Computed values

Q: What does PET-OMat-S (machine-learned potential) give for WTaHf2Si2 [Pmn21] (2/2 SL)?
A: The formation energy from the elements is -0.66 eV per atom.

Task: estimate the HSE06+D3 result for TiPt2Se6 [R-3].
Answer: a-axis lattice constant 6.247 Å, unit-cell parameter c 17.74 Å, calculated density 7.575 g cm⁻³, average nearest-neighbor distance ⟨d_NN⟩ 2.509 Å and mean nearest-neighbour (NN) distance of selenium for a coordination number of 3 2.520 Å

Task: estimate the MS-PBEl result for ZnRu2Nb [P4/mmm].
Answer: electronic DOS in a window of about ±0.4 eV centered on the Fermi energy 0.566 states/eV per atom

Task: estimate the DFT-r2SCAN result for PtCu3 [I4/mmm].
Answer: a-axis lattice constant 3.721 Å, unit-cell parameter c 14.49 Å, calculated density 12.77 g cm⁻³, average nearest-neighbor distance ⟨d_NN⟩ 2.592 Å and mean nearest-neighbour (NN) distance of platinum for a coordination number of 12 2.608 Å

Task: estimate the vdW-DF result for V4AlInC2 [P-3m1] (2 + 2 superlattice).
Answer: electronic DOS in a window of about ±0.4 eV centered on the Fermi energy 0.628 states/eV per atom

Q: What does vdW-DF2 give for Cu6PtPdMg4 [R-3m] (2/2 SL)?
A: The electronic DOS in a window of about ±0.4 eV centered on the Fermi energy is 0.311 states/eV per atom.

Q: What does EAM (force field) give for CuAu2 [Cmcm] (remark: doubtful: it relaxed to a cell whose proportions differ from the given one's by over 8%)?
A: The cell volume per atom is 15.3 Å³/atom.

Task: estimate the DFT-PBEsol result for IrGeP [Pmn21].
Answer: cell volume per atom 15.7 Å³/atom

Q: What does DFT-HSE06 give for Zn2Rb2AsP [P-6m2] (1/1 SL)?
A: The cell volume per atom is 27.8 Å³/atom.

Q: What does SCAN give for ordered Sn0.25Si0.75 [I-42d]?
A: The cell volume per atom is 23.2 Å³/atom.

Q: What does GAM give for AlInSc2N4 [Pm]?
A: The CBM effective mass is 0.26 m₀.

Q: What does DFT-PBEsol give for HfTiCo2B6 [Amm2] (1 + 1 superlattice)?
A: The formation energy from the elements is -0.78 eV per atom.

Q: What does DFT-r2SCAN give for a sheet of Mn2Ga2Se5 (two layers, parallel, Se over a deeper Se)?
A: The net magnetic moment μ is 1.11 μB/atom.

Task: estimate the DFT-PBEsol result for CrMn [Pm-3m] (1/1 SL).
Answer: cell volume per atom 10.8 Å³/atom

Task: estimate the MACE-MPA-0 (machine-learned potential) result for GaCoMnMo [F-43m].
Answer: Poisson's ratio (Hill) 0.347, longitudinal wave velocity of the polycrystalline aggregate 5.451 km/s, polycrystalline shear wave velocity 2.636 km/s and Debye temperature from elastic constants 376.8 K

Q: What does PET-OMat-S (machine-learned potential) give for Ag4SiGeS2Te4 [Cm] (2/2 SL)?
A: The cell volume per atom is 28.1 Å³/atom.